Computed values

Q: What does harmonic transition-state theory on rev-vdW-DF2 give for the reaction Ru(cymene)(chd)* + O* → Ru(cyclo[C(CH(CH3)2)CHCHC(CH2)CHCH])(chd)* + OH* on Ru(0001) (chd: 1,3-cyclohexadiene, cymene: p-cymene) (remark: this method missed its lab check on barriers; an adsorbate's ring lies on the surface, and has nearly left its metal)?
A: The log10 kb (s⁻¹ per site, unit coverages) at 300 °C is -16.7.

Q: What does harmonic transition-state theory on rev-vdW-DF2 give for the reaction Ir(CH2CHCHCH2)(Cp)* + O* → Ir(cyclo[CCHCHCHCH])(CH2CHCHCH2)* + OH* on Ir(100) (remark: this method missed its lab check on barriers; an adsorbate's ring lies on the surface, and has nearly left its metal)?
A: The log10 kb (s⁻¹ per site, unit coverages) at 300 °C is -24.4.

Q: What does harmonic transition-state theory on r²SCAN+rVV10//rev-vdW-DF2 give for the reaction SiCH3* + H* → CH4* + Si* on Si-terminated tetragonal MoSi2(112) precovered with 14.5 O per nm² (1.24 nm² cell) (remark: the same calculation in rev-vdW-DF2 missed its lab check on clean surfaces' barriers; the surface itself rearranges; the layer rearranges into a higher form than its reference, and a lower one may exist; the layer has a lower arrangement that the search missed; may include a further rebuilding of the surface)?
A: The log10 kb (s⁻¹ per site, unit coverages) at 300 °C is -2.3.

Q: What does harmonic transition-state theory on r²SCAN+rVV10//rev-vdW-DF2 give for the reaction BH3* + I* → BH2* + HI* on Mo(321) precovered with 6.3 I per nm² (1.11 nm² cell) (remark: the same calculation in rev-vdW-DF2 missed its lab check on clean surfaces' barriers; an adsorbed state may be short-lived; the barrier may be too high, as the path starts above the reactants' lowest state; the layer rearranges into a higher form than its reference, and a lower one may exist)?
A: The log10 kb (s⁻¹ per site, unit coverages) at 300 °C is 4.7.